Q: What does harmonic transition-state theory on r2SCAN+rVV10//rev-vdW-DF2 give for MoOI₃* dissociation to MoOI₂* + I* at the (110) surface of molybdenum (remark: the same calculation in rev-vdW-DF2 missed its lab check on barriers; the barrier may be too low, as DFT didn't follow the whole path)?
A: The log10 of the forward rate coefficient in s⁻¹ at 200 °C is 9.5, the log10 of the forward rate coefficient in s⁻¹ at 300 °C is 10.0, the log10 of the forward rate coefficient in s⁻¹ at 400 °C is 10.4 and the log10 of the reverse rate constant in s⁻¹ at 300 °C, per site at unit coverages is 8.1.